DFT results

Formula, Space group, System, Method, Remark, Result
Ta2N, "P-31m, No. 162", "Co diffusing by the vacancy mechanism, substituting for Ta, as a complex with a vacant Ta site", DFT (r2SCAN), -, "cobalt Bader net charge in the minimum-energy state 0.21 e; m_Co, lowest-energy state 1.64 Bohr magnetons; defect relaxation volume in the ground state -8.0 Å³; nearest cobalt-nitrogen separation in the lowest-energy state 2.04 Å"
the reaction HCl* → Cl* + H* on Mo(110) precovered with 8.9 Cl per nm², -, 1.12 nm² cell, harmonic transition-state theory on rev-vdW-DF2, "this method missed its lab check on clean surfaces' barriers; the barrier may be too high, as the path starts above the reactants' lowest state; the layer rearranges into a higher form than its reference, and a lower one may exist", "lg(k_fwd/s⁻¹) at 200 °C 4.8; lg(k_fwd/s⁻¹) at 300 °C 6.0; lg(k_fwd/s⁻¹) at 400 °C 6.8; log10 of the reactive sticking probability at 300 °C, assuming no blocking by the layer -6.4"
elementary step CH3CH2OH* + * → CH3CH2O* + H* on W(110), -, -, harmonic transition-state theory on r2SCAN+rVV10//rev-vdW-DF2, the same calculation in rev-vdW-DF2 missed its lab check on barriers, "lg(k_fwd/s⁻¹) at 200 °C 11.0; lg(k_fwd/s⁻¹) at 300 °C 11.3; lg(k_fwd/s⁻¹) at 400 °C 11.5; log10 of the reverse rate coefficient in s⁻¹ per surface site at 300 °C, for unit coverages of the reacting species -3.9; log10 of the reaction probability per gas-surface collision at 300 °C 0.0"
HfO2, "P21/c, No. 14", "baddeleyite-type, a < b < c setting, β = 100°, uniaxial strain ⊥ (100), no lateral cell relaxation", DFT (r2SCAN), past the first instability in r2SCAN, E_strain at tensile strain ε = 12% 173.1 meV/atom; E_strain at tensile strain ε = 12.4% 182.3 meV/atom
polar orthorhombic (Pca21) ZrO2 with Sr on 6.25% of the cation sites and compensating vacancies on 3.12% of the O sites, -, "(111) film at -2% biaxial strain, one quasi-random Zr30Sr2O62 cell, single domain, axis 1 the long one and 3 along the polarization as counted from fluorite", DFT (r2SCAN), not checked against measurements, stress-form piezoelectric constant (e31) -0.52 C/m²; stress-form piezoelectric constant (e32) -2.11 C/m²; stress-form piezoelectric constant (e15) -0.02 C/m²; stress-form piezoelectric constant (e24) 0.68 C/m²
amorphous 1:1:4 indium-gallium-zinc oxide, -, "O atom (bonded to 1 Ga and 3 Zn; 3.28 Å from the defect) at an O vacancy (charge 0; the missing O was bonded to 1 In and 3 Zn; nearest metals Zn at 1.5 Å, Zn at 1.7 Å, Zn at 1.8 Å, In at 2.3 Å and Zn at 3.3 Å)", LAK on r2SCAN geometries, such values missed their lab check; a learned potential made the glass, ¹⁷O QCC (C_Q) -2.80 MHz
a-InGaO (In:Ga = 1:2), -, O atom (of those within 4 Å) whose 1s level changes most at interstitial H (charge -1), r2SCAN ΔSCF, "not checked against measurements; a learned potential made the glass; without the cell's charged background, about 0.2 eV higher per unit of positive charge; some sites include a lasting rearrangement of the glass; most sites probably have a lower form", mean O 1s core-level binding-energy shift over 8 sites (relative to the O mean in the defect-free film) -0.43 eV; O 1s core-level binding energy shift relative to the O average in the defect-free film (minimum over 8 sites) -1.30 eV; O 1s core-level binding energy shift relative to the O average in the defect-free film (maximum over 8 sites) 0.50 eV
Cu, Fm-3m, "P-S pair (P on Cu's site and S on Cu's site), 108-site supercell, 4.44 Å apart, on lattice sites 4.37 Å apart, sharing 2 host neighbours", DFT (r2SCAN), -, closest S-Cu contact 2.51 Å; offset Δr(S) from the lattice site 0.05 Å
zinc-blende AlAs, F-43m, Ge on Al's site, DD-RSH-CAM, a lower state may be missing; this method missed its lab check on levels, 300 K emission peak width (FWHM) for capture of a VBM hole by the 0 charge state 0.28 eV
Co(0001) with 1.2 Cl/nm² on the terrace, -, "etch step *CoCl + *Cl → CoCl2(g) (the Co is an adatom, and takes Cl from the terrace), 0.84 nm² surface cell", RPBE//r2SCAN+rVV10, not checked against measurements; a higher saddle may lie on the way, activation energy E_a 0.55 eV; reverse activation energy from the adsorbed products 0.32 eV
amorphous In-Ga-Zn oxide (In:Ga:Zn = 2:1:2), -, "O atom (bonded to 2 In and 2 Zn; 3.31 Å from the defect) at an O vacancy (charge +2; the missing O was bonded to 2 In and 1 Zn; nearest metals In at 2.1 Å, In at 2.4 Å, Zn at 2.7 Å, Ga at 3.1 Å and Zn at 3.4 Å)", DFT (r2SCAN), such values missed their lab check; a learned potential made the glass, ¹⁷O QCC (C_Q) -4.53 MHz; electric-field-gradient (EFG) asymmetry η 0.29
the gas-phase dissociative electron attachment e⁻ + Sn(acac)2 → Sn(acac)⁻ + acac, -, acac: acetylacetonato, r2SCAN-D4//ωB97X-D3(BJ), not checked against measurements; a ground state's spin is unsure, reaction threshold energy from thermochemistry at 0 K 2.92 eV
"La2O3 (0001) (hexagonal, hydroxylated, 10.0 OH/nm²)", -, "reaction O-H* + MoO2Cl2 → O-MoO2Cl* + HCl (first ligand exchange), 1.20 nm² surface cell", r2SCAN+rVV10, not checked against measurements; a more strongly bound state lies off this path; other bonds change too, "pre-reaction adsorption energy, negative when bound -2.82 eV"
the gas-phase oxidative addition CoCp(CO) + H2O → CoHCp(OH)(CO), -, -, PBE0-D3(BJ)//ωB97X-D3(BJ), the same calculation in ωB97M-V missed its lab check on transition metals' reaction enthalpies, molar reaction enthalpy Δ_rH at T = 298 K 68.3 kJ mol⁻¹
reaction Ti(CH3CH(CH3)O)* → Ti(CH3C(CH3)O)* + H* on Al-terminated γ-TiAl(110), -, -, r2SCAN+rVV10//rev-vdW-DF2, "the same calculation in rev-vdW-DF2 missed its lab check; the energy of spin polarization is rev-vdW-DF2's; the barrier may be too low, as DFT didn't follow the whole path; the slab's lower magnetic state isn't used", "intrinsic activation energy of the surface step, from the adsorbed reactant 0.75 eV"
bare Ir(111), -, "O atom (in OS; bonded to S, and to Ir of the surface) of reacted SOCl2 (split into OS (on Ir) and 2 × Cl (on Ir)), coverage 0.98 per nm²", r2SCAN ΔSCF on r2SCAN+rVV10 geometries, not checked against measurements; other products may be lower, "O 1s binding energy shift relative to O bonded to S in gas-phase SOCl2 (work function of the adsorbate-free surface added) -3.51 eV; O 1s XPS shift due to initial-state effects, relative to S-bound O in SOCl2 vapor, after adding the work function of the surface without adsorbate -0.02 eV; O 1s final-state shift (screening part only) vs. S-bonded O in SOCl2(g), after adding the adsorbate-free surface work function -3.49 eV"
gas-phase ion-pair formation e⁻ + RuCpEt(CO)2 → RuCp(CO)2⁻ + C2H5⁺ + e⁻, -, -, B2GP-PLYP-D3(BJ)//ωB97X-D3(BJ), not checked against measurements, reaction threshold energy from thermochemistry at 0 K 8.29 eV
bare Ru(0001), -, "(cyclopentadienyl)tris(dimethylamido)hafnium adsorbed on a full inhibitor layer of methanesulfonic acid (bound by MeSO3H → CH3SO3* + ½ H2; 5.7 per nm²), 1.57 nm² cell", optB88-vdW//r2SCAN+rVV10, not checked against measurements, energy change on adsorption of the intact molecule (negative if bound) -0.92 eV
gas-phase reaction ZnMe(OCH2CF3) → ZnMe + OCH2CF3, -, -, a collision-limit estimate on ωB97M(2)//PBE0-D3(BJ), not checked against measurements, log₁₀ of the upper-bound high-pressure-limit rate coefficient in s⁻¹ at 200 °C -25.7; log₁₀ of the upper-bound high-pressure-limit rate coefficient in s⁻¹ at 300 °C -18.0; log₁₀ of the upper-bound high-pressure-limit rate coefficient in s⁻¹ at 400 °C -12.6
"Hf0.5Zr0.5O2:(Nb,N) in the polar Pca2₁ phase, 12.5% cation-site Nb and 6.25% anion-site N", -, "σ = 0, single SQS configuration, Hf14Zr14Nb4O60N4", r2SCAN+rVV10, -, "effective coordination number of niobium 6.5; d_mean(Nb), bond length 2.068 Å; effective coordination number of hafnium 6.8; d_mean(Hf), bond length 2.132 Å; effective coordination number of zirconium 6.7; d_mean(Zr), bond length 2.147 Å"
amorphous In-Ga-Zn oxide (In:Ga:Zn = 5:1:6), -, "O atom (bonded to 2 In and 2 Zn; 2.60 Å from the defect) at interstitial H (charge +1; as a hydroxyl; nearest metals Zn at 2.5 Å, In at 2.6 Å, In at 2.7 Å, In at 3.1 Å and Ga at 3.2 Å)", DFT (r2SCAN), "not checked against measurements; a learned potential made the glass; without the cell's charged background, about 0.2 eV higher per unit of positive charge; with the core hole its sign may differ", "O 1s binding energy shift in the initial-state approximation, relative to the O mean in the pristine film -0.02 eV; change in the atom's initial-state O 1s binding energy on introducing the defect -0.08 eV"
reaction Zn(O2CH)2(g) + e⁻ → Zn(O2CH)⁺(g) + O2CH⁻(g) + e⁻, -, -, ωB97M-V//ωB97X-D3(BJ), not checked against measurements, reaction threshold energy from thermochemistry at 0 K 9.30 eV
gas-phase dissociative electron attachment e⁻ + Zr(OMe)4 → Zr(OMe)3⁻ + OCH3, -, -, r2SCAN-D4//ωB97X-D3(BJ), not checked against measurements, reaction threshold energy from thermochemistry at 0 K 4.43 eV
(100) facet of δ-ZnCl2, -, "reaction Zn(NMe3)2* + 2 Cl* → Zn vacancy + ZnCl2(NMe3)2(g) at a top Zn atom (originally bonded to 4 Cl), 1.82 nm² surface cell", r2SCAN+rVV10, not checked against measurements; a state may be metastable; includes a rearrangement of the surface, ΔE_des of the etch product 1.60 eV
rutile SnO2, P42/mnm, "interstitial K, with the pure elements as reservoirs", hybrid DFT (HSE06), a lower state may be missing; not checked against measurements, energy of defect formation with the Fermi level at the gap centre 3.26 eV; q minimizing the formation energy E_f(q) at E_F = E_g/2 above the VBM 1 e; defect formation energy at the valence band maximum (q = +1) 1.83 eV
α-quartz SiO2, P3221, "Er on Si's site, in the growth that favours it most, with chemical potentials relative to the elements of -8.44 eV for Er and -6.86 eV for Si", r2SCAN with HSE06 band edges + a polaron self-interaction correction, not converged with the cell's size; the guest's 4f shell is frozen; not checked against measurements, defect formation energy at the valence band maximum (q = 0) 3.98 eV
TaN, "P-6m2, No. 187", "(11-20) face, WC-type structure, 16.1 Å slab, relaxed in the 1×1 cell, cut between atomic planes 1.47 Å apart, with Ta and N outermost on both sides, for the Ta atom 1.35 Å below the outermost atom", DFT (r2SCAN), r2SCAN probably overstates the clean faces' magnetism, out-of-plane displacement Δz from the bulk site (positive outward) 0.03 Å; magnitude of the lateral shift from the unrelaxed bulk position 0.01 Å; net Bader charge 1.83 e; closest Ta-N contact 2.158 Å; magnetic moment on the atom 0.08 Bohr magnetons
gas-phase reaction CH3C(CH2)NH2 → CH2CCH2 + NH3, -, -, PBE0-D3(BJ), not checked against measurements, enthalpy change for the reaction at 298 K 143.9 kJ mol⁻¹; entropy change on reaction at a temperature of 298 K and a pressure of 1 bar 138 J/(mol K)
amorphous Si3N4 with 4.3 NH2 and 4.3 NH per nm², -, "reaction N-H* + Ru(tmm)(CO)3 → N-Ru(CO)3(tmm·H)* (Ru(tmm)(CO)3 = tricarbonyl(trimethylenemethane)ruthenium) at a full inhibitor layer of methanesulfonic acid (bound by MeSO3H + NH2* → CH3SO3* + NH3; 3.4 per nm²), 1.16 nm² cell", HSE06-D3(BJ)//r2SCAN+rVV10, not checked against measurements; its edge-sharing tetrahedra may be unusually reactive; one patch of a glass that a learned potential made; the slab has a lower form, ΔE_rxn (separated reactants → adsorbed products) 0.91 eV
one Ga atom on free-standing monolayer h-BN with a single B vacancy, -, -, rev-vdW-DF2 on r2SCAN+rVV10 geometries, not checked against measurements; leaving the opening costs more, energy barrier for passing through the monolayer from the landing site 0.57 eV
the aqueous cleavage of the Sn-O bond of Sn(OH)3-OSi(OH)3 (a cluster model of a silicate of Sn) by HF with H3O⁺, -, "3 further explicit waters, etchant at 1 mol/L, its parts already together, a path on which the metal first binds the new group", ωB97M-V/SMD//B3LYP-D4, "this method missed its lab check; includes the metal's uptake of water; the metal may hold too few waters; forms with a further bridge, which can be much lower, were left out", electronic energy of the post-reaction complex with respect to the separated reactants -161.8 kJ mol⁻¹
adsorbed CO on Rh(211), -, -, optB88-vdW//rev-vdW-DF2, the same calculation in rev-vdW-DF2 missed its lab check, adsorption energy E_ads (negative = bound) -2.11 eV; formation energy w.r.t. CH4(g) + H2O(g) + H2(g) 0.52 eV